Simulation summary

ZrO2 [Pca21] was studied in DFT-LDA, where its relative energy (fluorite-type polymorph taken as zero) equals -10.36 meV per atom.